Compound & Space group & Case & Theory & Remark & Result \\
\hline
ZrMo₃ & Fm3̄m & in the TiMo₃ lattice & LDA (VWN)+SOC & - & electronic density of states near the Fermi level (within about 0.2 eV) 0.735 states/eV per atom; mean magnitude of the group velocity on the Fermi surface 6.572 10⁵ m/s \\
Co₃Ni₂ & P4/mmm & +2.25% (110) biaxial strain, out-of-plane dimension fixed & HSE03 & - & electronic density of states near the Fermi level (within about 0.2 eV) 0.492 states/eV per atom; degree of spin polarisation around E_F -54.25 %; maximum spin magnetic moment on a single atom 2.148 Bohr magnetons \\
Mn₆PtAl & Pm3̄ & - & HSE06 & - & electronic density of states near the Fermi level (within about 0.2 eV) 0.393 states/eV per atom; degree of spin polarisation around E_F -36.90 %; maximum spin magnetic moment on a single atom 3.989 Bohr magnetons \\
Ti4C3Bi & R-3m & - & AM05 & - & electronic density of states near the Fermi level (within about 0.2 eV) 0.704 states/eV per atom \\
TiAg₈ & I4/mmm & - & HSE06 & doubtful: the cell isn't fully relaxed & electronic density of states near the Fermi level (within about 0.2 eV) 0.462 states/eV per atom; degree of spin polarisation around E_F 33.53 %; maximum spin magnetic moment on a single atom 1.671 Bohr magnetons \\
V₂MoFe & Fm3̄m & - & r2SCAN+SOC & - & electronic density of states near the Fermi level (within about 0.2 eV) 0.396 states/eV per atom \\
Fe₂Ga₂O₅ & P3̄m1 & - & rVV10 & - & electronic density of states near the Fermi level (within about 0.2 eV) 0.331 states/eV per atom; degree of spin polarisation around E_F -87.15 %; polycrystalline shear modulus in the Voigt-Reuss-Hill approximation 44.29 GPa; Hill-averaged Young's modulus 116.4 GPa; C11 218.8 GPa; C12 122.3 GPa \\
Nb2Ru3 & I4/mmm & - & PBEsol & - & electronic density of states near the Fermi level (within about 0.2 eV) 0.780 states/eV per atom \\
LiUFe₄P₄ & Cmmm & - & PBEsol & - & electronic density of states near the Fermi level (within about 0.2 eV) 0.726 states/eV per atom \\
Sc2InSe & P63/mmc & - & PBEsol & - & electronic density of states near the Fermi level (within about 0.2 eV) 0.581 states/eV per atom; polycrystalline shear modulus in the Voigt-Reuss-Hill approximation 42.14 GPa; Hill-averaged Young's modulus 106.7 GPa; C11 114.8 GPa; C12 46.02 GPa; C13 59.17 GPa \\
Hf₃Sn & Pm3̄m & - & OFR2 & - & electronic density of states near the Fermi level (within about 0.2 eV) 0.915 states/eV per atom; mean magnitude of the group velocity on the Fermi surface 3.227 10⁵ m/s \\
HfRuGa₂ & Cmcm & in the HfCoGa₂ lattice & HSE06 & - & electronic density of states near the Fermi level (within about 0.2 eV) 0.554 states/eV per atom \\